Computed values

With r2SCAN, we obtain for a Zn atom (neighbours O at 1.92, 1.98 and 2.00 Å; H at 1.70 Å; nearest metal Zn at 2.82 Å; 1.7 Å from the defect) at interstitial H (charge -1; as H on metal; nearest metals Zn at 1.7 Å, In at 1.8 Å, Ga at 2.5 Å, Zn at 3.3 Å and Zn at 3.3 Å) in amorphous InGaZnO4 generated with a cooling rate of 270 K/ps (remark: not checked against measurements; a learned potential made the glass; usually not the lowest form at this charge; without the cell's charged background, about 0.2 eV higher per unit of positive charge; with the core hole its sign may differ) an initial-state zinc 1s core-electron binding energy minus its mean value in the film without defects of 0.62 eV and an initial-state Zn 1s core-level binding energy shift relative to the same atom in the defect-free structure of 0.61 eV.